Q: What does PBEsol give for SrCaOsH₆ (F4̄3m, no. 216) (remark: doubtful)?
A: The orientationally averaged effective hole mass (harmonic average) is 6.558 m₀.

Task: estimate the PBEsol result for MgZn3S2TeSe (Pm).
Answer: orientationally averaged effective hole mass (harmonic average) 0.307 m₀

Task: estimate the PBEsol result for CoMnVS₄ (Cm, no. 8) (ferromagnetic alignment).
Answer: average volume per atom 13.3 Å³ per atom

Task: estimate the PBEsol result for NaLa₂Se₃ (P3̄m1, no. 164).
Answer: E_form -1.81 eV/atom

Q: What does PET-OMat-S (machine-learned potential) give for La2PdNiSn2 (P-6m2) (remark: doubtful: it relaxed to a cell whose proportions differ from the given one's by over 8%; without LO-TO splitting)?
A: The highest-frequency Γ mode without LO–TO splitting is 188 cm⁻¹.

Task: estimate the optPBE-vdW result for CdSnAsSb (Cc, no. 9) (-2% uniaxial deformation along [001]).
Answer: E_strain 2.174 meV atom⁻¹ and uniaxial stress σ (positive in tension) -1.009 GPa

Q: What does r2SCAN+SOC give for a two-dimensional (2D) nanosheet of NbSnSe₄?
A: The electronic DOS in a window of about ±0.2 eV centered on the Fermi energy is 0.449 states/eV per atom.

Task: estimate the r2SCAN result for HfZr2Pt4Sb4 (I-42m).
Answer: average volume per atom 23.1 Å³ per atom